Simulation summary

hcp Mg (P63/mmc), +4.5% biaxial strain in the (10-10) plane, other dimensions held
functional: PBE
lowest optical phonon frequency at Γ (imaginary shown as negative): 91.69 1/cm

L12 TiRh3
functional: PBE
lowest optical phonon frequency at Γ (imaginary shown as negative): 163.0 1/cm